First-principles data

crystal, space group, system, method, remark, result
chalcopyrite MgSiP2, -, "phosphorus-site sulfur (S_P), 1 in every 20 substituted", GGA-PBEsol, -, energy of substitution 0.1 eV
tetragonal Co2Pt3Cu, "P4/mmm, #123", "(101) surface plane, thickness t = 5.2 Å", GGA-PBEsol, -, surface energy 2.2 J m⁻²
trigonal KIrS2, "P-3m1, #164", "(11-20) surface plane, thickness t = 11.0 Å", HSE, -, calculated minimum direct band gap 1.390 eV
trigonal Ca3IrIn3Ge2, "P31m, #157", "germanium-site arsenic (As_Ge), 1 in every 6 substituted", AM05, -, electronic DOS in a window of about ±0.4 eV centered on the Fermi energy 0.502 states/eV per atom
MgZn3Se3Te, R3m, "(11-20) surface, 6.2 Å film", HISS+SOC, doubtful: it includes the strain energy of another functional's geometry, surface energy 0.4 J m⁻²
Cd5S4Se, R-3m, -, MACE-MPA-0 (machine-learned potential), without LO-TO splitting, maximum zone-center phonon frequency (no LO-TO splitting) 249 cm^-1
LaZnGa3, I4mm, "Ge substituting for Ga (5-fold site), 1 in 15", HSE03, -, electronic DOS in a window of about ±0.4 eV centered on the Fermi energy 0.243 states/eV per atom
tetragonal Ru3CoAl4, "I4/mmm, #139", "(100) surface plane, thickness t = 10.4 Å", r²SCAN, -, electronic DOS in a window of about ±0.2 eV centered on the Fermi energy 0.780 states/eV per atom